With r2SCAN+rVV10 with HSE06 band edges, we obtain for emplectite BiCuS2(001)/orthorhombic Sn2S3(001) a VBO (BiCuS2 − Sn2S3) of -0.0641 eV and a CBO (BiCuS2 − Sn2S3) of -0.0862 eV.
With a dielectric-dependent hybrid+SOC, we obtain for the NaTaO3/KTaO3 heterojunction, (001) orientation, at the in-plane lattice constant of NaTaO3 (remark: this method failed a lab check: barrier for electrons) a CBO (KTaO3 − NaTaO3) of -0.503 eV.
Calculations on orthorhombic Y3GaO6(110)/cubic antiperovskite Sr3BiN(110) with r2SCAN+rVV10 with HSE06 band edges yield a VBO (Y3GaO6 − Sr3BiN) of -4.86 eV and a CBO (Y3GaO6 − Sr3BiN) of -0.147 eV.
Calculations on ordered Mg0.5Hg0.5Se (Pmn21, #31) with HSE06 with spin-orbit coupling where it matters, at 300 K yield an electron density-of-states effective mass (HSE06) of 0.14 m_0.
With r2SCAN+rVV10, we obtain for tetragonal Ta2Ni(211) on top of tetragonal Y2BiO2(001) a work of interfacial separation of 2.88 J m⁻², a minimum distance across the interface d_min of 2.62 Å and a Φ(Ta2Ni) − Φ(Y2BiO2) of -0.243 eV.
Calculations on cubic Rb2S(111) on top of rhombohedral In6WO12(0001) with r2SCAN+rVV10 yield a work of interfacial separation of 0.357 J m⁻², a minimum distance across the interface d_min of 2.91 Å and an interface dipole potential of -1.63 eV.
Calculations on Co3Ni (P63/mmc, #194) with r²SCAN yield a magnetic moment of 1.51 μB per atom.
With r2SCAN+rVV10, we obtain for rhombohedral PtTe(0001) on top of orthorhombic MoP2(010) a work of interfacial separation of 0.523 J m⁻², a minimum distance across the interface d_min of 2.69 Å and a Φ(PtTe) − Φ(MoP2) of -0.135 eV.
With r2SCAN+rVV10, we obtain for cubic RuAl(100) on top of tetragonal AgGaS2(101) (remark: this method failed a lab check: work of separation) a work of interfacial separation of 3.23 J m⁻².
With r2SCAN+rVV10, we obtain for hexagonal Nd(0001) on top of orthorhombic RuGa2(010) a minimum distance across the interface d_min of 2.87 Å and an interface dipole potential of -1.52 eV.
With r2SCAN+rVV10, we obtain for Cmcm CrB(111) on P-3m1 Pr2O2S(01-11) (remark: this method failed a lab check: work of separation) a work of interfacial separation of 1.56 J m⁻².
With r2SCAN+rVV10, we obtain for hexagonal CdSe(11-20) on top of orthorhombic MoO3(100) a work of interfacial separation of 0.201 J m⁻², a minimum distance across the interface d_min of 2.70 Å and an interface dipole potential of -0.587 eV.
With r²SCAN, we obtain for the Cr/ZnTe(001) interface an energy per unit interface area of 2.08 J m⁻².
With r2SCAN+rVV10 with HSE06 band edges, we obtain for a vertical Mo0.5W0.5Se2/WTe2 heterostructure of monolayers a CBO (Mo0.5W0.5Se2 − WTe2) of -0.0793 eV.
With r2SCAN+rVV10 with HSE06 band edges, we obtain for monoclinic As2Se3(010)/cubic InAs(110) a VBO (As2Se3 − InAs) of -0.757 eV and a CBO (As2Se3 − InAs) of 0.917 eV.
With a dielectric-dependent hybrid+SOC, we obtain for β-In0.25Ga1.75O3/β-AlIn0.25Ga0.75O3 on β-In0.25Ga1.75O3(010) a CBO (β-AlIn0.25Ga0.75O3 − β-In0.25Ga1.75O3) of 0.814 eV, a calculated band gap of β-In0.25Ga1.75O3 of 4.75 eV and a calculated band gap of β-AlIn0.25Ga0.75O3 of 5.58 eV.